Simulation summary

Formula, Symmetry, Case, Functional, Result
rhombohedral Al4B6O15, "R3, #146", -, r2SCAN0, cell volume per atom 9.6 Å³ per atom
orthorhombic NaTiF3, "Fddd, #70", -, r2SCAN+U, cell volume per atom 14.1 Å³ per atom
tetragonal Ba4Sb2O, "I4mm, #107", -, HSE06, calculated E_gap 1.17 eV
tetragonal RbLaFe4As4, "P4/mmm, #123", -, r2SCAN, cell volume per atom 20.9 Å³ per atom
trigonal AgMnSbBr6, "P312, #149", -, r2SCAN+U+rVV10, formation energy per atom -0.79 eV/atom
Hg2FeWO6, P-1, "double counting: following, kelvin: 600", "PBEsol+DMFT at 600 K, paramagnetic", "Eg (DMFT, paramagnetic) 0.9 eV; largest PM-state long-lived site magnetic moment along one axis calculated with DMFT 3.8 Bohr magnetons; maximum DMFT instantaneous local moment √⟨m_z²⟩ 3.87 Bohr magnetons"
tetragonal LiCoPdF6, "P4_2nm, #102", -, r2SCAN, cell volume per atom 11.6 Å³ per atom
monoclinic MnTcF6, "P2/c, #13", -, r2SCAN, max. AM spin splitting 0.04 eV; avg. altermagnetic splitting ΔE_avg 0.010 eV; energy of the lowest non-altermagnetic order relative to the lowest altermagnetic order 6.2 meV per magnetic atom
Pb2OF2, Pnma, "gap: HSE06, wavelength: 589, thickness: 500", "PBE with spin-orbit coupling, by independent particles and with the shift to HSE06's gap, at long wavelengths", static refractive index (independent-particle approximation with spin-orbit coupling) 2.12; long-wavelength birefringence in the independent-particle approximation with spin-orbit coupling 0.093
orthorhombic CsNpO4, "Cmcm, #63", spin-paired calculation, PBE, formation energy per atom -2.46 eV/atom
Mg3Cd3(BO3)4, R3, -, r2SCANh, calculated E_gap 4.05 eV
monoclinic KNbMnH6, "C2/c, #15", -, r2SCAN, cell volume per atom 12.1 Å³ per atom